Simulation summary

compound  system  theory  remark  mean initial-state Ge 2p BE shift vs. the mean line inside the Ge [eV]  initial-state Ge 2p XPS shift (minimum, referenced to the average peak position inside the Ge) [eV]  maximum initial-state Ge 2p CLS with respect to the Ge-interior average [eV]
nitrided GeO$_{2}$ on (001) germanium  model's 2 Ge atoms bonded to three Ge and one H in the Ge in a stack  PBEsol on HSE06 geometries  atoms' shifts narrowly missed their lab check; one small model of the interface  -0.20  -0.25  -0.14